Simulation summary

* tetragonal K₂MgH₄(100) surface (I4/mmm), 10.0 Å film: HSE12s calculated electronic band gap 3.36 eV